YLu$_2$F$_3$Br$_6$ (C2/m), uniaxially strained by -0.5% along [001]
functional: HSE06+D3(BJ)
calculated lowest direct bandgap: 4.994 eV
E(ε) − E(0): 0.079 meV/atom
uniaxial stress (tension positive): -0.186 GPa

Cs2Ca2SbBi (P4mm)
functional: HISS+SOC
calculated lowest direct bandgap: 1.725 eV
harmonic mean of the directional hole effective masses: 0.931 m₀
G$_{VRH}$: 9.46 GPa
Young's modulus (Voigt–Reuss–Hill average): 24.02 GPa
elastic stiffness constant C$_{11}$: 37.45 GPa
elastic stiffness constant C$_{12}$: 4.77 GPa